| Crystal | Space group | System | Method | V/N [A^3/atom] |
|---|---|---|---|---|
| Li5PS4Cl2 | #38 | under biaxial strain of -1% in the (001) plane | DFT (PBEsol) | 17.8 |
| Ag4Cr3CoO8 | C2/m | - | PBE+U | 12.2 |
| SrCaRuO4 | #107 | - | DFT (PBE) | 13.3 |
| sodium bismuth sulfide (NaBiS2) | #166 | under biaxial strain of -1.6% in the (0001) plane | DFT-LDA | 22.6 |